Au$_{4}$BaSn (space group F$\bar{4}$3m) was studied in PBEsol, where its atomic volume equals 21.7 Å^3/atom.